When Ag$_2$SnSe$_2$Te (No. 36) is calculated with HSE06, the formation energy is -0.29 eV per atom. We ran HSE06 on Cu3Ir4Ge2 (P-3m1) and found that its formation energy is -0.13 eV per atom. When LiInSb (P-3m1) is calculated with r2SCAN, the formation energy is -0.44 eV per atom. We ran PET-OMAD-S (machine-learned potential) on CuAg (No. 187) and found that its formation energy is 0.13 eV per atom. We ran r2SCAN on IrPt$_3$ (No. 221) and found that its formation energy is 0.09 eV per atom. When Si4GeSn3 (P-43m) is calculated with SCAN (remark: doubtful: it includes the strain energy of another functional's geometry), the formation energy is 0.17 eV per atom. When MgTi2Zr (P4mm) is calculated with r2SCAN, the formation energy is 0.03 eV per atom. We ran rSCAN on ZrV$_3$CN$_3$ (No. 38) (remark: doubtful: it includes the strain energy of another functional's geometry) and found that its formation energy is -1.16 eV per atom. We ran PET-OMat-S (machine-learned potential) on Ta$_2$Mo$_2$CN (No. 44) and found that its formation energy is -0.42 eV per atom. When ZrHf$_3$CN$_3$ (No. 38) is calculated with HSE06 (remark: doubtful: it includes the strain energy of another functional's geometry), the formation energy is -1.65 eV per atom. We ran PBEsol on Mg$_2$CdHgSSe$_3$ (No. 38) and found that its formation energy is -0.82 eV per atom. When TiIr$_2$In (No. 139) is calculated with r²SCAN+SOC, the formation energy is -0.65 eV per atom. When LaLuNb$_2$O$_8$ (No. 82) is calculated with MACE-MPA-0 (machine-learned potential), the formation energy is -3.26 eV per atom. When Rh$_2$AgSn (No. 225) is calculated with LDA, the formation energy is -0.25 eV per atom. When Mg$_3$Y$_6$Cu$_2$Ni (No. 65) is calculated with r²SCAN+rVV10, the formation energy is -0.19 eV per atom. When SrRu2O6 (P-31m) is calculated with SevenNet-l3i5 (machine-learned potential), the formation energy is -1.44 eV per atom. When Ti$_3$Se$_5$Te (No. 156) is calculated with rVV10, the formation energy is -1.01 eV per atom. We ran r2SCAN on NaTlFe$_2$S$_4$ (No. 8) (remark: not the ground state; doubtful) and found that its formation energy is -0.47 eV per atom. We ran LDA on ZrSn$_2$S$_3$Se$_3$ (No. 156) (remark: doubtful: it includes the strain energy of another functional's geometry) and found that its formation energy is -0.79 eV per atom. When MgMnO$_3$ (No. 148) is calculated with LDA (remark: not the ground state; doubtful: it includes the strain energy of another functional's geometry), the formation energy is -2.41 eV per atom. We ran rMS-RPBEl on BiAuOSe (No. 67) (remark: doubtful: it includes the strain energy of another functional's geometry) and found that its formation energy is -0.46 eV per atom. We ran optB88-vdW on half-Heusler LiInGe and found that its formation energy is -0.22 eV per atom. When TiCrN (No. 129) is calculated with PET-OMat-S (machine-learned potential), the formation energy is -1.15 eV per atom. When Rb2ZnCl2Br2 (I4/mmm) is calculated with r2SCAN, the formation energy is -1.80 eV per atom. We ran r2SCAN on ScRb₂KCl₆ (R3̄, no. 148) and found that its formation energy is -2.38 eV per atom. When TlHPbF$_6$ (No. 1) is calculated with SevenNet-0 (machine-learned potential), the formation energy is -1.85 eV per atom. When As3BN4 (P-43m) is calculated with r2SCAN, the formation energy is 0.86 eV per atom. We ran r2SCAN on YZnAsO (No. 129) and found that its formation energy is -2.05 eV per atom. When Zn$_2$CdTe$_3$ (No. 36) is calculated with LDA, the formation energy is -0.26 eV per atom. We ran r2SCAN on Ag$_2$PS$_4$ (No. 121) and found that its formation energy is -0.22 eV per atom. When MoPtAl$_2$ (No. 123) is calculated with AM05+SOC, the formation energy is -0.55 eV per atom. When BaLaCuS3 (Cmcm) is calculated with LDA (remark: doubtful: it includes the strain energy of another functional's geometry), the formation energy is -1.84 eV per atom.